At the DFT (r2SCAN) level, Ba2MgGa7 (P-4m2, #115) shows a distance between nearest gallium atoms of 2.62 Å, a shortest Mg–Ga bond length of 2.74 Å and a shortest Ba–Ga bond length of 3.46 Å. At the DFT (r2SCAN) level, NiPt3Cu12 (P4/mmm) shows a distance between nearest copper atoms of 2.49 Å, a shortest Ni–Cu bond length of 2.49 Å and a shortest Pt–Cu bond length of 2.59 Å. According to DFT (r2SCAN), RuAuZn (P4/nmm, #129) has a distance between nearest ruthenium atoms of 2.56 Å, a shortest Ru–Zn bond length of 2.68 Å and a shortest Au–Zn bond length of 2.77 Å. At the r2SCAN+rVV10 level, LiPbCeSe3 (P2_1/m, #11) shows a shortest Li–Se bond length of 2.53 Å, a shortest Pb–Se bond length of 2.95 Å and a shortest Ce–Se bond length of 3.02 Å. According to r2SCAN+rVV10, C4H10ClNO3 (P21) has a shortest H–O bond length of 0.98 Å, a shortest H–N bond length of 1.03 Å, a shortest C–H bond length of 1.09 Å, a shortest C–O bond length of 1.21 Å and a shortest H–Cl bond length of 2.08 Å. At the DFT (r2SCAN) level, Y8Si3PS4 (R-3m, #166) shows a shortest Y–P bond length of 2.82 Å, a shortest Y–Si bond length of 2.82 Å and a shortest Y–S bond length of 2.86 Å. At the DFT (r2SCAN) level, RhPt2Cu8 (C2/m, #12) shows a distance between nearest copper atoms of 2.49 Å, a shortest Rh–Cu bond length of 2.54 Å and a shortest Pt–Cu bond length of 2.56 Å. At the DFT (r2SCAN) level, MgSnP2O7 (P-1, #2) shows a shortest P–O bond length of 1.51 Å, a shortest Mg–O bond length of 2.00 Å and a shortest Sn–O bond length of 2.11 Å.